Calculated properties

| formula | system | functional | remark | result |
|---|---|---|---|---|
| a-SiO2 with a surface OH coverage of 4.1 per nm² | reaction [C4H9O3P]H* + Hf(MeCp)2Me(OMe) → [C4H9O3P]Hf(MeCp)2(OMe)* + CH4 (Hf(MeCp)2Me(OMe) = methoxo(methyl)bis(methylcyclopentadienyl)hafnium) at a full inhibitor layer of butylphosphonic acid (bound by BuPO3H2 + OH* → PC4H10O3* + H2O; 3.4 per nm²), 1.45 nm² supercell | ωB97M-V//r²SCAN+rVV10 | not checked against measurements; one patch of a glass that a learned potential made; the slab has a lower form; the top may be a constrained point on the way into the layer | transition-state energy (relative to the separated reactants) 0.21 eV |
| porous organosilicate glass (SiCOH) with two methyl groups to three Si (modelled as Si27C18O45H54) | reaction Si-O + NH3 → Si-NH2 + H-O of one molecule with one Si-O bond, mean over 3 typical bonds | rev-vdW-DF2 on r²SCAN+rVV10 geometries | barely checked against measurements; the glass is a bond-switching model; probably about 0.2 eV too low, to judge by coupled cluster on molecules | transition-state energy (relative to the free gas and the empty glass) 1.49 eV; activation barrier (from the molecule's lowest state beside the bond) 1.59 eV |